{"formula": "single gas-phase pair of neutral In and Lu atoms", "case": "lowest electronic state found, relative to the separate atoms", "xc": "scalar-relativistic Hartree-Fock", "remark": "not checked against measurements", "potential energy of interaction with the atoms 0.4 Å apart [eV]": 7789.9, "potential energy of interaction with the atoms 0.45 Å apart [eV]": 5367.7, "potential energy of interaction with the atoms 0.5 Å apart [eV]": 3782.5, "potential energy of interaction with the atoms 0.6 Å apart [eV]": 2033.4, "potential energy of interaction with the atoms 0.7 Å apart [eV]": 1163.4, "potential energy of interaction with the atoms 0.8 Å apart [eV]": 682.7}